Cu3Au-type Pt$_{3}$Ti, isolated Hf solute atom by DFT-r2SCAN (remark: it replaces Ti; with a chemical potential of -3.2 eV for the replaced atom) → heat of solution from its element -4.00 eV
Y$_{4}$C$_{5}$ (#55), isolated Al solute atom by DFT-r2SCAN (remark: it replaces C; with a chemical potential of -0.58 eV for the replaced atom) → heat of solution from its element 1.53 eV